InGaAlSb3 (P3m1), neutral Al vacancy, 24-atom cell, from the pure elements; r2SCAN meta-GGA; formation energy 2.45 eV
monoclinic LiPbOI (C2/m, #12), neutral I interstitial (I_i), 24-atom cell, from the pure elements; PW91; formation energy 0.70 eV